Simulation summary

Within r2SCAN, AgZrF6 (P-1) is found to have a calculated E_gap of 1.03 eV.

Zr2NiSi2 (C2/m) was studied in r2SCAN, where its magnetization M equals 0.00 Bohr magnetons per atom.

HfS₂ (P3̄m1) was studied in PBE, where its magnetization M equals 0.00 Bohr magnetons per atom.

Within rev-vdW-DF2, Al(OH)₂F (P1̄) is found to have an energy of exfoliation of 29.0 meV/Å^2.

Within r2SCAN, orthorhombic FeGaO₃ (Pna2₁) is found to have a calculated E_gap of 1.74 eV. As measured, it has a band gap of 2.3 eV (approximate value).

Cd₃Sb₂ (P1̄) was studied in r2SCAN+rVV10, where its calculated E_gap equals 0.06 eV.

Within r2SCAN, Sm₂Co₉Ga₈ (R3̄m) is found to have a cell volume per atom of 14.3 A^3/atom.

Cr₂WMoO₈ (P2) was studied in r2SCAN (remark: the magnetic order is undecided), where its magnetization M equals 0.00 Bohr magnetons per atom.